Formula; Space group; Method; Result
HfTi₂NbN₄; #10; r²SCAN; "width of hyperbolic range 0.00 eV; mean interband ε2 from 800 to 2500 nm 29"
Fr₂EuBr₄; #139; r2SCAN+rVV10; "mean Bader basin volume (Fr) 46.8 Å³; mean Bader basin volume (Eu) 20.0 Å³; mean Bader basin volume (Br) 44.4 Å³"
ScRh₂Ge₂; #139; r²SCAN; "field gradient Vzz (Sc) -1.16 ×10²¹ V/m²; field gradient's asymmetry (Sc) 0.00; quadrupole coupling size (Sc) 6.14 MHz; highest NQR line (Sc) 1.32 MHz; field gradient Vzz (Rh) 0.15 ×10²¹ V/m²; field gradient's asymmetry (Rh) 0.00"
KV2O4(IO3)3; Ima2; r2SCAN shifted to the HSE06 gap; "onset of direct absorption at 1 per μm 2.86 eV; calculated onset above band gap 0.05 eV; onset of direct absorption at 10 per μm 3.22 eV; direct absorption at 589 nm 0.00 per μm; efficiency of an ideal solar cell 0.5 μm thick by direct absorption 6.2 %"